DFT results

| crystal | system | method | remark | binding energy (positive if bound) relative to interstitial H 2.1 Å into the amorphous Al₂O₃, Fermi level at the VBM of amorphous Al₂O₃ [eV] | binding energy versus interstitial H 2.1 Å into amorphous Al₂O₃, positive if bound, EF at the center of the a-Al₂O₃ band gap [eV] |
|---|---|---|---|---|---|
| near-interfacial V_O defect with one H atom added, a-Al₂O₃ on a-SiO₂ | 2.6 Å from interface 1 on the amorphous Al₂O₃ side | hybrid DFT (HSE06) | one site in one model; includes a wider rearrangement of the stack; a lower structure may be missing; the passivant doesn't stay bonded at the defect; its depth differs with its charge; not checked against measurements | 0.21 | 0.21 |